Computed values

formula & symmetry & system & theory & remark & result \\
\hline
Nb2O3 & C2/c & point defect F_i & r2SCAN & - & relaxation volume Ω_rel of an interstitial fluorine atom 10.0 Å³; Δμ_tot of the cell upon incorporation of a single F atom 0.00 μB \\
Gd2ZrO5 & Cmcm & point defect F_i & r2SCAN & - & relaxation volume Ω_rel of an interstitial fluorine atom -6.0 Å³; Δμ_tot of the cell upon incorporation of a single F atom 1 μB \\
Co14Al & P42/mnm & point defect F_i & r2SCAN & - & relaxation volume Ω_rel of an interstitial fluorine atom 12.8 Å³; Δμ_tot of the cell upon incorporation of a single F atom -0.10 μB \\
Gd3Al5O12 garnet & - & point defect F_i & r2SCAN & - & relaxation volume Ω_rel of an interstitial fluorine atom 8.3 Å³; Δμ_tot of the cell upon incorporation of a single F atom 1 μB \\
Pd6Al5 & Immm & point defect F_i & r2SCAN & - & relaxation volume Ω_rel of an interstitial fluorine atom 7.6 Å³; Δμ_tot of the cell upon incorporation of a single F atom 0.00 μB \\
Co7Ga3 & C2/m & point defect F_i & r2SCAN & - & relaxation volume Ω_rel of an interstitial fluorine atom 15.3 Å³; Δμ_tot of the cell upon incorporation of a single F atom 0.45 μB \\
ordered ZnTe0.8Se0.2 & P3m1 & point defect F_i & r2SCAN+rVV10 & - & relaxation volume Ω_rel of an interstitial fluorine atom 5.0 Å³; Δμ_tot of the cell upon incorporation of a single F atom 0.00 μB \\
Ge2SbTe4 & C2/m & interstitial F & r2SCAN+rVV10 & - & relaxation volume Ω_rel of an interstitial fluorine atom 41.1 Å³; Δμ_tot of the cell upon incorporation of a single F atom 0.00 μB \\
Hf3MoC4 & R-3m & interstitial F & r2SCAN & with one C atom pushed out of its site & relaxation volume Ω_rel of an interstitial fluorine atom 16.6 Å³ \\
ThUCu4Si4 & P4/mmm & point defect F_i & r2SCAN & - & relaxation volume Ω_rel of an interstitial fluorine atom 13.6 Å³; Δμ_tot of the cell upon incorporation of a single F atom 0.05 μB \\
ordered Hf0.5Ti0.5C & R-3m & point defect F_i & r2SCAN & with one C atom pushed out of its site & relaxation volume Ω_rel of an interstitial fluorine atom 9.8 Å³ \\
HgCd2O3 & R-3m & point defect F_i & r2SCAN & - & relaxation volume Ω_rel of an interstitial fluorine atom 4.0 Å³; Δμ_tot of the cell upon incorporation of a single F atom 0.00 μB \\
Fe5Ge & P-3m1 & point defect F_i & r2SCAN & - & relaxation volume Ω_rel of an interstitial fluorine atom 15.3 Å³; Δμ_tot of the cell upon incorporation of a single F atom 1.62 μB \\
MnCo10B3 & Fm-3m & point defect F_i & r2SCAN & - & relaxation volume Ω_rel of an interstitial fluorine atom 6.3 Å³; Δμ_tot of the cell upon incorporation of a single F atom 0.27 μB \\
Sn5Te7 & C2/m & point defect F_i & r2SCAN+rVV10 & - & relaxation volume Ω_rel of an interstitial fluorine atom 75.3 Å³; Δμ_tot of the cell upon incorporation of a single F atom 0.00 μB \\
La2Co & C2/m & point defect F_i & r2SCAN+rVV10 & - & relaxation volume Ω_rel of an interstitial fluorine atom -1.2 Å³; Δμ_tot of the cell upon incorporation of a single F atom 0.00 μB \\